We ran DFT-PBEsol on hexagonal Mn2Pb (space group P6_3/mmc) and found that its calculated E_g is 0.00 eV. When trigonal ReMoS3Te (space group P3m1) is calculated with r²SCAN+rVV10, the density of states within about 0.2 eV of the Fermi energy is 0.391 states/eV per atom. We ran optB88-vdW on orthorhombic Pt4AgTiCu4 (space group Pmmm) (-4.5% (100) biaxial strain) and found that its volume per atom is 14.3 Å³/atom. When monoclinic Ba2SrPbSe4 (space group P2/m) is calculated with evGW0@r²SCAN, the calculated minimum direct band gap is 3.243 eV. When monoclinic Ga3AlN2SbP (space group Cm) is calculated with DFT (r2SCAN), the volume per atom is 16.8 Å³/atom. We ran DFT (r2SCAN) on tetragonal Ba3Ti2O7 (space group I4/mmm) and found that its calculated minimum direct band gap is 2.361 eV. When cubic K2YO6I (space group Fm-3m) (+3% biaxial (001) strain at constant perpendicular cell length) is calculated with DFT (r2SCAN), the lowest zone-centre optic mode frequency (negative when imaginary) is 112.2 1/cm. When 1T-platinum(IV) selenide is calculated with DFT (LDA) (remark: doubtful: it relaxed to a cell whose proportions differ from the given one's by over 8%), the density of states within about 0.2 eV of the Fermi energy is 0.276 states/eV per atom and the average Fermi velocity is 4.732 10⁵ m/s.